r2SCAN on HSE06 geometries run on monoclinic HfO2 (space group P21/c), Ti on Hf's site next to a vacancy of O, charge -2, spin 1, on the O site with 4 Hf at a mean 2.20 Å, about C1 symmetry, nucleus: Hf with 7 O at 2.08 to 2.27 Å, 3.39 Å from the atom with the most spin (remark: hardly checked against measurements for such a metal; the isotropic part lacks core polarization) finished: ¹⁷⁷Hf Fermi contact hyperfine interaction = 4.85 MHz, ¹⁷⁷Hf anisotropic hyperfine parameter b (A∥ = a + 2b) = -0.13 MHz
r2SCAN on HSE06 geometries run on HfO4Zr (space group Pc), La substituting for Hf, polar orthorhombic phase, Hf and Zr in alternate (001) planes, charge 0, spin 1/2, about C1 symmetry, nucleus: Hf with 7 O at 2.02 to 2.23 Å, 2.2 Å from the atom with the most spin (remark: a lower, rearranged state exists; the defect's images may have set the spin's place; the isotropic part lacks core polarization) finished: ¹⁷⁷Hf Fermi contact hyperfine interaction = -21.5 MHz, ¹⁷⁷Hf anisotropic hyperfine parameter b (A∥ = a + 2b) = -0.67 MHz